Simulation summary

We ran PBEsol on iron substituting for cobalt (FeCo) (4-fold site) in Co5B2P (Fmmm, #69) (on 1 of 20 sublattice sites) (remark: doubtful: it relaxed to a cell whose proportions differ from the given one's by over 8%) and found that its density of states within about 0.4 eV of the Fermi level is 0.964 states/eV per atom, its spin polarisation near the Fermi level is -23.27 %, its net spin moment of the cell is 8.172 μB and its largest spin moment on one atom is 1.125 μB.
When a neutral vanadium interstitial in NbVI6 (P-31m, #162) (calculated in a cell of 24 atoms) is calculated with rVV10, the density of states within about 0.4 eV of the Fermi level is 0.685 states/eV per atom, the spin polarisation near the Fermi level is -6.87 %, the net spin moment of the cell is 6.919 μB and the largest spin moment on one atom is 2.676 μB.